Simulation summary

1. Al(CH3CH(CH2)CH3)3 adsorbed on Al-terminated θ-CuAl2(001) precovered with 2.7 CH3CH(CH2)CH3 per nm², 1.83 nm² cell: optB88-vdW//rev-vdW-DF2 (remark: the same calculation in rev-vdW-DF2 missed its lab check on clean surfaces; the layer rearranges into a higher form than its reference, and a lower one may exist; it may split as it lands; an adsorbed state may be short-lived; the search may have missed a lower arrangement of the layer) adsorption energy penalty vs. the clean surface (positive = weaker binding) -0.10 eV
2. gaseous GaH2(NHtBu), name: (tert-butylamido)dihydridogallium: binary-encounter-Bethe (BEB) theory on Hartree-Fock orbitals with an ωB97M-V threshold (remark: not checked against measurements) maximum of the total ionization cross section σ_ion(E) for electron collisions 16.5 Å², position of the maximum in the electron ionisation cross-section 76 eV
3. 4H-SiC (space group P6₃mc) in which In replaces 2.08% of the C atoms (1.0×10²¹ cm⁻³), periodic array of neutral dopants, site beside 4 Si (hexagonal), at the undoped r2SCAN lattice, site symmetry 3m, no spin-orbit coupling: TASK on r²SCAN geometries (remark: not checked against measurements; another form is close in energy, and other methods may prefer it) shift due to doping of the lowest-energy majority-spin level arising from the splitting of the valence band maximum (VBM) -0.190 eV, spectral weight of the lowest majority-spin VBM-derived level 78 %, shift of the second-lowest majority-spin VBM-derived level upon doping 1.363 eV, spectral weight of the second-lowest VBM-derived level (majority spin) 15 %
4. solid Zn(C7H9N)2(C2H3OS)2 (C7H9N has SMILES Cc1cncc(C)c1, C2H3OS has SMILES CC(=O)[S-]), molecular crystal, space group P-1, 2 formula units per primitive cell: rev-vdW-DF2 mean Zn-S bond length 2.321 Å, mean Zn-N bond length 2.064 Å, shortest O···H contact between neighbouring molecules 2.21 Å, shortest S···H contact between neighbouring molecules 2.78 Å, closest intermolecular H···H contact 2.12 Å, shortest Zn···C contact between neighbouring molecules 4.37 Å
5. otherwise H-covered diamond(001)-2×1, reaction Cl* + H* → HCl(g) (recombinative desorption) at the two atoms of one dimer (C-Cl and C-H), 1.01 nm² cell: r²SCAN+rVV10 ZPE correction to the reaction energy, with separated products as the final state -0.19 eV
6. amorphous phase of In-Ga-Zn-O with 2:1:1 cation stoichiometry, O atom (bonded to 1 In, 1 Ga and 1 Zn; to 2 In, 1 Ga and 1 Zn without the defect; 2.84 Å from the defect) at an O vacancy (charge 0; the missing O was bonded to 3 In and 1 Zn; nearest metals Zn at 1.7 Å, In at 1.8 Å, In at 2.2 Å, In at 2.6 Å and Zn at 3.5 Å): r2SCAN (remark: not checked against measurements; a learned potential made the glass; with the core hole its sign may differ) initial-state ΔBE(O 1s) vs. the O mean in the defect-free film -0.11 eV, initial-state oxygen 1s core-electron binding energy minus that of the same atom without the defect 0.01 eV
7. gaseous Fe(C6H6), name: (benzene)iron: ωB97M-V//ωB97X-D3(BJ) (remark: spin-contaminated) weight of Fe-centered 3d orbitals in the vertical-ionization hole orbital 61 %, weight of C-centered 2p orbitals in the vertical-ionization hole orbital 37 %, RMS radius of the vertically ionized orbital 1.5 Å
8. bare Ir(111), Cl atom (bonded to 3 Ir of the surface) of the adsorbed product of the step MoO2Cl2 → MoO2Cl* + Cl*, coverage 0.98 per nm²: PBEsol ΔSCF on r²SCAN+rVV10 geometries (remark: its lab check passed, but had no case like this; the product may have lower forms) EB(Cl 2p3/2) (EF = 0, calibrated to one experimental line) 198.86 eV
9. wurtzite GaN (P63mc), Br on N's site, charge +2, no free-carrier scattering, 1e20 defects/cm³: r²SCAN + T-matrix and Boltzmann transport (remark: this method missed its lab check on dopants that give free carriers; the defect's scattering is probably a little low) κ_lat perpendicular to c at 300 K 98.8 W m-1 K-1, lattice thermal conductivity along the c axis at 300 K 96.6 W m-1 K-1
10. gas-phase reaction between Al(C2H5)3 and CH3 yielding Al(C2H4)(C2H5)2 and CH4 by abstraction: ωB97M-V//ωB97X-D3(BJ) transmission coefficient κ (Eckart tunneling, highest TS, 100 °C) 7.7, transmission coefficient κ (Eckart tunneling, highest TS, 200 °C) 3.3, transmission coefficient κ (Eckart tunneling, highest TS, 300 °C) 2.2, transmission coefficient κ (Eckart tunneling, highest TS, 400 °C) 1.8
11. otherwise clean Si(001)-2×1 with rebonded SB steps, reaction SiH2Cl* → SiH2* + Cl* (decomposition of an adsorbed fragment; the group's Cl moves to a surface Si atom that is three or more bonds from its site, and its Si atom bonds to a surface Si atom that is bonded to its site) at two neighbouring rebonded atoms at a step's foot (Si-SiH2Cl and Si-Cl), 4.73 nm² cell: r²SCAN+rVV10 (remark: not checked against measurements; a bare dimer is flat rather than buckled in some state; its electronic state is in doubt; the steps were kept buckled, though a level form with spins is lower in some methods) ΔE to the best-site product found -0.95 eV
12. the reaction SiCl(CH3)2* → Si(CH3)2* + Cl* on Ni(111): harmonic transition-state theory on rev-vdW-DF2 (remark: this method missed its lab check on barriers) base-10 logarithm of the forward reaction rate constant in s⁻¹ at 200 °C 12.2, base-10 logarithm of the forward reaction rate constant in s⁻¹ at 300 °C 12.2, base-10 logarithm of the forward reaction rate constant in s⁻¹ at 400 °C 12.3, log10 kb (s⁻¹ per site, unit coverages) at 300 °C 8.3
13. gas-phase DI channel e⁻ + BFBr → 2e⁻ + BBr⁺ + F: ωB97M-V//ωB97X-D3(BJ) (remark: not checked against measurements) thermochemical threshold Eth(0 K) 15.11 eV
14. bare Ru(0001), reaction [C4H9S]* + HfCp(NMe2)3 → NMe2* + [C4H9S]Hf(C5H5)(NMe2)2 (HfCp(NMe2)3 = (cyclopentadienyl)tris(dimethylamido)hafnium) at a full inhibitor layer of butanethiol (bound by BuSH → C4H9S* + ½ H2; 5.7 per nm²), less one molecule per cell,, 1.57 nm² cell: r²SCAN+rVV10 (remark: not checked against measurements; from a constrained structure, not a true saddle) apparent activation energy relative to the separated reactants 4.30 eV, energy barrier with respect to the adsorbed state 5.04 eV
15. polar Pca2₁ phase of HfO2 with 6.25 cat.% Al and 6.25 cat.% Nb, stress-free, one quasi-random Hf28Al2Nb2O64 cell: r²SCAN+rVV10 CN_eff(O) 3.3, average bond length of O 2.105 Å
16. NiSi (Pnma, no. 62), In diffusing by the vacancy mechanism, on Si's site, paired with a vacancy of Si, axes b < a < c: RPBE on r²SCAN geometries (remark: the same calculation in r2SCAN missed its lab check; an upper bound) diffusion activation energy at constant vacancy concentration 1.19 eV